At the HSE06 level, monoclinic C1 In2 O5 in Cm shows a calculated band gap of 3.65 eV. According to r2SCAN, SrAl2ThO6 in R32 has a calculated band gap of 4.89 eV. At the DD-r2SCANH with spin-orbit coupling level, CsNaPbF6 in F-43m shows a calculated band gap of 9.16 eV. According to HSE06, KSn2F5 in P-1 has a calculated band gap of 4.09 eV. At the HSE06 level, tetragonal Cs1 F4 Nb1 O1 in P4 shows a calculated band gap of 6.46 eV. According to DD-r2SCANH with spin-orbit coupling, GeSi5P4 in Imm2 has a calculated band gap of 1.52 eV. When Ir1 La1 Si2 (Cmcm) is measured, the band gap is 0 eV (oC16 (CeNiSi2 type), a metal, no gap). At the r2SCAN+rVV10 level, orthorhombic Ir1 La1 Si2 in Cmcm shows a calculated band gap of 0.00 eV. At the r2SCAN+rVV10 level, cubic ordered CsMg0.5Hg0.5Br3 in Fm-3m shows a calculated band gap of 1.19 eV. At the HSE06 level, tetragonal Cs2 Se4 Sn1 Zn1 in I-42m shows a calculated band gap of 2.69 eV. At the r2SCAN+rVV10 level, tetragonal Bi1 Br6 Tl3 in P42/m shows a calculated band gap of 2.82 eV. According to GW (G0W0@r2SCAN), orthorhombic K2 Ni1 S2 in Immm (start: r²SCAN) has a calculated band gap of 1.95 eV. At the DD-RSH-CAM with spin-orbit coupling level, KNaNb2O6 in R3 shows a calculated band gap of 4.77 eV.